DFT-LDA predicts that CdHgBr4 (C2/m) has a lowest zone-centre optic mode frequency (negative when imaginary) of 40.88 cm-1. PET-OMat-S (machine-learned potential) gives intermetallic MoCo₂ (P6₃/mmc) a lowest zone-centre optic mode frequency (negative when imaginary) of 46.42 cm-1.